Simulation summary

LiFeCl4 (I-4), (100) face, 11.1-Å-thick slab | SCAN+rVV10 | IP: 8.17 eV
Zn2ZrF8 (C2/m), (110) surface, 11.2 Å film | DFT (PBEsol) | IP: 8.75 eV
OsBiSe (P21/c), (010) face, 16.0-Å-thick slab | DFT (r2SCAN) | IP: 4.58 eV
SrSbO2Cl (Cmcm), (100) face, 11.3-Å-thick slab | hybrid DFT (HSE06) | IP: 6.64 eV
ordered Mg0.25Zn0.75S (Cm), (010) face, 9.6-Å-thick slab | r2SCAN+D3(BJ) | IP: 6.44 eV
ordered Cd0.6Hg0.4S0.8Se0.2 (I-4m2), (100) face, 6.3-Å-thick slab | DFT (PBEsol) | IP: 5.43 eV
Cd2HgS2Te (I-4m2), (100) face, 10.8-Å-thick slab | sX-LDA | IP: 5.83 eV
Rb2Hg2SnI4 (I4/mmm), (101) face, 18.8-Å-thick slab | DFT (PBEsol) | IP: 4.28 eV